Computed values

V4As2CN (space group P-3m1) was studied in HSE06 hybrid DFT, where its density of states within about 0.2 eV of the Fermi energy equals 0.446 states/eV per atom.